First-principles data

Q: What does harmonic transition-state theory on r2SCAN+rVV10//rev-vdW-DF2 give for the reaction C2H4* → CH2CH* + H* on Ru(10-11) (remark: the same calculation in rev-vdW-DF2 missed its lab check on barriers)?
A: The log10 of the rate constant of the forward reaction in s⁻¹ at 200 °C is 10.5, the log10 of the rate constant of the forward reaction in s⁻¹ at 300 °C is 10.9, the log10 of the rate constant of the forward reaction in s⁻¹ at 400 °C is 11.2, the 300 °C reverse rate constant per site at unit coverages, log10(k/s⁻¹) is 6.8 and the log10 of the reactive sticking coefficient at 300 °C is 0.0.

Q: What does harmonic transition-state theory on optB88-vdW//rev-vdW-DF2 give for CHCHCHCHCHCC* + O* → CCHCHCHCHCC* + OH* on Mo(110) (remark: the same calculation in rev-vdW-DF2 missed its lab check on barriers)?
A: The log10 of the forward rate constant in s⁻¹ at 200 °C, per site at unit coverages is -3.4, the log10 of the forward rate constant in s⁻¹ at 300 °C, per site at unit coverages is -0.6, the log10 of the forward rate constant in s⁻¹ at 400 °C, per site at unit coverages is 1.4 and the 300 °C reverse rate constant per site at unit coverages, log10(k/s⁻¹) is 6.6.